DFT results

| formula | case | method | remark | ¹⁷O quadrupolar coupling constant C_Q [MHz] | asymmetry ηQ of the quadrupole coupling tensor |
|---|---|---|---|---|---|
| amorphous InGaZnO4 cooled from the melt at 3 K/ps | O atom (bonded to 1 In, 2 Ga and 1 Zn; 2.70 Å from the defect) at an O vacancy holding one H (charge +1; as H on metal; the missing O was bonded to 3 In; nearest metals In at 1.9 Å, In at 2.2 Å, In at 2.3 Å, Ga at 2.9 Å and Ga at 3.5 Å) | r2SCAN meta-GGA | such values missed their lab check; a learned potential made the glass | 4.86 | 0.43 |